First-principles data

Task: estimate the HSE06+BSE result for Na2CdSiSeS3 (Cm).
Answer: lowest direct exciton binding energy 0.476 eV, lowest bright exciton energy 3.176 eV and n_BSE(589 nm) 2.536

Q: What does DFT-PBEsol give for YMn6Ge6 (P6/mmm)?
A: The cell volume per atom is 14 Å^3/atom.